{"compound": "Ag2PbSiS2Se2", "space_group": "C2", "method": "r2SCAN", "lowest ω_opt(Γ) (< 0 if imaginary) [cm^-1]": 30.58, "average high-frequency dielectric constant": 8.001, "long-wavelength index of refraction (isotropic average)": 2.829}
{"compound": "LaY3Sb2Se2", "space_group": "Pm", "system": "-1.5% biaxial strain in the (100) plane", "method": "vdW-DF-cx", "D(E) averaged from about 0.2 eV below to about 0.2 eV above EF [states/eV per atom]": 0.406, "E_strained − E_unstrained [meV atom⁻¹]": 3.783, "avg. in-plane stress (+ = tension) [GPa]": -1.489}